Simulation summary

At the r2SCAN level, Ba3CaNd2Zn12 in Imm2 shows a formation enthalpy of -0.31 eV per atom.